Simulation summary

DFT (PBE) gives MgCd4S4Se (space group I-4m2) a calculated band-gap energy of 1.35 eV. HSEsol gives Pb2SnTiO6 (space group P4mm) a calculated band-gap energy of 3.24 eV. DFT (PBE) predicts that CaRuO3 (space group Imma) (remark: doubtful: it includes the strain energy of another functional's geometry) has an enthalpy of formation of -1.89 eV/atom. HSE06@PBE gives AsTaF8 (space group Cmmm) (at the lattice parameters of SbTaF8) a calculated minimum direct band gap of 4.391 eV.